At the r2SCAN-D4//ωB97X-D3(BJ) level, the gas-phase ion-pair formation e⁻ + AsH(NMe2) → As(NMe2)⁺ + H⁻ + e⁻ (remark: not checked against measurements) shows an E_th (thermochemical, 0 K) of 9.09 eV.

At the r2SCAN-D4//ωB97X-D3(BJ) level, the gas-phase ion-pair formation e⁻ + Me2C=CH2 → CH3CCH2⁺ + CH3⁻ + e⁻ (parent molecule: isobutene) (remark: not checked against measurements) shows an E_th (thermochemical, 0 K) of 11.48 eV.

At the ωB97M-V//ωB97X-D3(BJ) level, the gas-phase ion-pair formation e⁻ + Mg(vinyl)Cl → MgCl⁻ + C2H3⁺ + e⁻ (remark: not checked against measurements) shows an E_th (thermochemical, 0 K) of 9.95 eV.

At the ωB97M-V//ωB97X-D3(BJ) level, the gas-phase ion-pair formation e⁻ + AsH2(OiPr) → AsH2⁻ + OiPr⁺ (rearranged) + e⁻ (remark: not checked against measurements) shows an E_th (thermochemical, 0 K) of 7.19 eV.